formula; symmetry; case; theory; remark; result
CaPdBi; -; (110) film, about 7 Å thick, with La for the outermost Ca; LDA; -; work function 3.83 eV
RbMgIrCl6; P312; (11-20) surface, 6.3 Å film; LDA; -; CBM depth below vacuum 5.65 eV
tetragonal Ba2AuGa3Al4; No. 115; Sr-for-Ba substitution, substitution level 1/8; r2SCAN; -; DOS near E_F (about ±0.4 eV) 0.317 states/eV per atom
cubic LaYAg2; No. 225; Pt-for-Ag substitution, substitution level 1/16; r2SCAN+D3(BJ)-ATM; -; DOS near E_F (about ±0.4 eV) 0.799 states/eV per atom
tetragonal Pt12SiGe3; No. 111; -; PBEsol; -; cell volume per atom 14.9 Å3/atom
monoclinic Na3LiN12; No. 12; -; B3LYP; doubtful: it includes the strain energy of another functional's geometry; energy of mixing ΔE_mix (reference states: LiN3 and NaN3, both in space group C2/m) 9.919 meV atom⁻¹
In3AlP2As2; C2; neutral Al vacancy, 32-atom cell, from the pure elements; BEEF-vdW; doubtful: it includes the strain energy of another functional's geometry; E_form 3.82 eV
rhombohedral GeSb2Te4; No. 160; Ti-for-Ge substitution, substitution level 1/7; r2SCAN; -; "total spin moment m_s of the cell 2 Bohr magnetons; largest atomic spin magnetic moment 1.444 Bohr magnetons"